Q: What does r2SCAN give for InZnAu2Sr (space group I-4m2, #119)?
A: The plasma frequency is 5.92 eV, the rms Fermi velocity is 7.99 ×10⁵ m/s, the resistivity times mean free path is 12.1 ×10⁻¹⁶ Ω m², the lowest plasma frequency is 5.09 eV, the highest plasma frequency is 6.29 eV and the resistivity times mean free path along best axis is 10.4 ×10⁻¹⁶ Ω m².

Q: What does r2SCAN give for BiAgF4 (space group I4_1/amd, #141)?
A: The nearest neighbours (Bi–F) is 2.38 Å and the nearest neighbours (Ag–F) is 2.53 Å.

Task: estimate the r2SCAN+rVV10 result for Ba6Pt2Au (space group P-31m).
Answer: width of hyperbolic range 0.00 eV and mean interband ε2 from 800 to 2500 nm 19

Task: estimate the r2SCAN+rVV10 shifted to the HSE06 gap result for CdRa2O2Cl2 (space group C2/m, #12).
Answer: refractive index at long wavelengths 1.85, electronic permittivity 3.41, refractive index at 589 nm 1.88, birefringence at long wavelengths 0.020, birefringence at 589 nm 0.021 and Abbe number 37